## zincblende GaAs, Si–vacancy defect pair (Si_As–V_Ga), charge -2, atom: As with 3 Ga at 2.42 to 2.45 Å, 2.2 Å from the defect
r²SCAN results
net Bader charge on As in the ground state: -0.55 e
Δq_Bader(As) relative to the pristine bulk: 0.12 e

## the reaction AlH2(acac)* → AlH(acac)* + H* on Cu(111), acac: acetylacetonate
harmonic transition-state theory on rev-vdW-DF2 results
remark: this method missed its lab check on barriers; the saddle is mainly another motion than the bond's breaking; further bonds break past the saddle
log10 of the rate constant of the forward reaction in s⁻¹ at 200 °C: 12.1
log10 of the rate constant of the forward reaction in s⁻¹ at 300 °C: 12.4
log10 of the rate constant of the forward reaction in s⁻¹ at 400 °C: 12.6
log10 of the reverse rate constant in s⁻¹ at 300 °C, per site at unit coverages: 10.2
log10 of the reaction probability per incident gas molecule at 300 °C: 0.0

## C2H4(ads) → CH2CH(ads) + H(ads) on Mo(110) at an O precoverage of 8.0 nm⁻², 1.12 nm² cell
optB88-vdW//rev-vdW-DF2 results
remark: not checked against measurements; the layer rearranges into a higher form than its reference, and a lower one may exist
reaction energy with each species adsorbed separately: 0.19 eV

## reaction SiCH3* + H* → CH4* + Si* on Si-terminated tetragonal WSi2(112)
RPBE//rev-vdW-DF2 results
remark: not checked against measurements
reaction energy with each species adsorbed separately: 0.32 eV

## amorphous In-Ga-Zn-O (In:Ga:Zn = 5:1:3), H atom (neighbours Zn at 1.69 Å (which has 4 O), In at 2.20 Å (5 O); nearest O at 2.42 and 2.42 Å) with the most spin in its sphere at interstitial H (charge 0; as H on metal; nearest metals Zn at 1.7 Å, In at 2.2 Å, Zn at 2.6 Å, Ga at 3.0 Å and Ga at 3.2 Å)
LAK on r2SCAN geometries results
remark: a learned potential made the glass; the structure isn't a minimum in HSE06; this form is never the stable one in HSE06
isotropic part of the ¹H hyperfine tensor: 850 MHz
principal hyperfine parameter Aii of ¹H (smallest in magnitude): 847 MHz
¹H hyperfine coupling tensor principal component (intermediate in magnitude): 850 MHz
largest-magnitude principal value of the ¹H hyperfine tensor: 855 MHz

## Zr(MeCp)2Me(OMe) adsorbed on hydroxylated α-Al2O3(0001), with 15.3 bridging OH per nm², coverage 0.73 per nm², intact
r2SCAN+rVV10 results
adsorbate net charge from Bader analysis: 0.01 e
vacuum energy level shift on adsorption: 0.13 eV

## rutile SnO2, Ti-for-Sn substitution, in its lowest form at each charge
DD-r2SCAN results
remark: the supercell may bias an open shell's anisotropy; not checked against measurements
dΔE_f/dε for (001) in-plane biaxial strain (positive in tension), q = +1, εF = 0 at the VBM: 41 meV/%
dE_f/dε (uniaxial stress ∥ [100], tensile ε > 0, q = +1, EF = E_VBM): 8 meV/%

## zincblende BP in F-43m, no. 216, As-for-B substitution, neutral
PBEsol (partly with r2SCAN force constants) + T-matrix and Boltzmann transport results
remark: the same calculation in r2SCAN missed its lab check; rough, as it's largely extrapolated to long waves; rough, as its electronic state depends on the k-points
lattice thermal conductivity at 300 K for a defect concentration of 1 × 10²¹ cm⁻³: 42.2 W/m·K

## electron-impact fragmentation of GaH3(NH3) gas into the cation GaH2(NH3)⁺ and the atomic anion H⁻
ωB97M-V//ωB97X-D3(BJ) results
remark: not checked against measurements
thermodynamic threshold (T = 0 K): 8.33 eV

## gas-phase dissociative electron attachment e⁻ + MgH(NEtMe) → Mg(NEtMe)⁻ + H
B2GP-PLYP-D3(BJ)//ωB97X-D3(BJ) results
remark: not checked against measurements
thermodynamic threshold (T = 0 K): 1.85 eV

## Ru(0001) (clean surface), reaction RuO4 → RuO3* + O* at a full inhibitor layer of methanethiol (bound by MeSH → CH3S* + ½ H2; 6.3 per nm²), 1.57 nm² cell, gas at 10 Pa
transition-state theory on rev-vdW-DF2//r2SCAN+rVV10 results
remark: not checked against measurements; an unconfirmed saddle; other bonds change too; the inhibitors move aside, over an unknown barrier; with estimated vibrations
log10 of the back-reaction rate constant in s⁻¹ at 250 °C: 7.1
log10 of the probability of reaction per gas-surface collision at 250 °C: 0.0

## gaseous SeH(SiMe3), name: hydrido(trimethylsilyl)selenium
ωB97X-D3(BJ) results
Hirshfeld charge of the selenium atom: -0.16 e
q_Hirshfeld(terminal H on central Se): 0.04 e
Hirshfeld charge on the trimethylsilyl ligand: 0.12 e